First-principles data

Crystal; Space group; Case; Theory; Remark; ²⁷Al Fermi contact coupling A_iso [MHz]; ²⁷Al dipolar hyperfine coupling b (A∥ = a_iso + 2b) [MHz]
alpha-Al2O3; -; Al-site Bi, charge +1, spin 1/2, about C3 symmetry, nucleus: Al with 6 O at 1.80 to 1.98 Å, 2.96 Å from the atom with the most spin, mean of 3 alike; HSE; the isotropic part lacks core polarization; -4.53; 0.31
wurtzite AlN; No. 186; vacancy–Zn defect pair (V_{Al}–Zn_{Al}), charge -1, spin 3/2, about Cs symmetry, nucleus: Al with 4 N at 1.86 to 1.89 Å, 5.02 Å from the atom with the most spin, mean of 2 alike; r2SCAN on HSE06 geometries; the isotropic part lacks core polarization; -9.23; 0.29
Si2N2O; Cmc21; Al on Si's site next to O on N's site, charge +1, spin 1/2, about C1 symmetry, nucleus: Al with 2 O at 1.67 to 1.85 Å and 2 N at 1.78 to 1.90 Å, part of the defect, 1.9 Å from the atom with the most spin; HSE; the isotropic part lacks core polarization; -26.7; 0.72
HfZrO4; Pc; Al on Zr's site next to Sc on Hf's site, polar orthorhombic phase, Hf and Zr in alternate (001) planes, charge -1, spin 1/2, about C1 symmetry, nucleus: Al with 6 O at 1.92 to 2.00 Å, part of the defect, 1.94 Å from the atom with the most spin; DD-PBE0 on HSE06 geometries; "this charge is never the stable one; the isotropic part lacks core polarization"; -25.0; 1.02
cubic Y2O3; No. 206; vacancy–Al defect pair (V_{O}–Al_{Y}), charge -1, spin 1/2, on the Y site with 6 O at a mean 2.28 Å, about C1 symmetry, nucleus: Al with 2 O at 1.80 to 1.81 Å, part of the defect, 3.31 Å from the atom with the most spin; PBEsol on HSE06 geometries; the isotropic part lacks core polarization; -59.5; 13.3
anatase (TiO2); -; N–Al defect pair (N_{O}–Al_{Ti}), charge +1, spin 1/2, about Cs symmetry, nucleus: Al with 4 O at 1.77 to 1.89 Å and 1 N at 1.88 Å, part of the defect, 1.88 Å from the atom with the most spin; r2SCAN on HSE06 geometries; the isotropic part lacks core polarization; -25.0; 0.67
HfSiO4; I41/amd; Al on Si's site next to F on O's site, charge +1, spin 1/2, about C1 symmetry, nucleus: Al with 3 O at 1.68 to 1.79 Å and 1 F at 1.73 Å, part of the defect, 1.79 Å from the atom with the most spin; DD-PBE0 on HSE06 geometries; the isotropic part lacks core polarization; -23.3; 1.41